Calculated properties

At the r²SCAN level, substitutional V on the Ru sublattice at an anti-phase boundary on (110) in RuAl (ruthenium monoaluminide) (Pm-3m, cubic) (1/2[1-11] shift, after a sideways translation away from the ideal geometry) shows a magnetic moment of V (on the site nearest the fault plane) of 1.15 μB.